Simulation summary

Formula  Symmetry  System  Theory  Result
TiCo2InN  P4/mmm  -  PBEsol  net magnetic moment μ 0.4 Bohr magnetons per atom
CdZn4O5  Cm  neutral O vacancy (site 4 of 5), 30-atom cell  PBE0@PBE  theoretical largest E_g near the Fermi energy 2.700 eV; theoretical HOMO-LUMO gap 2.700 eV
AgAlSSe  Cc  (010) surface, 8.3 Å film  PBE0@PBE  theoretical smallest direct gap 3.624 eV
alpha-diplatinum silicide  -  Sb on the Si site (Sb_Si), 1-in-8 replacement  PBEsol  lattice constant a 3.931 Å; unit-cell edge length c 6.143 Å; average distance from the impurity site to the 8 nearest atoms 2.627 Å; ΔV_atom/V_atom 3.416 %